DFT-r2SCAN gives Ru at the Σ9 symmetric tilt grain boundary with [11̄0] tilt axis and (114) habit plane in fcc Rh (most stable site, solute coverage of 1 atom per 1.23 nm²) a nearest Rh neighbor distance of the Ru solute of 2.54 Å, a Ru solute charge from Bader analysis of 0.24 e and a volume of the Voronoi polyhedron around the Ru solute of 13.9 Å^3.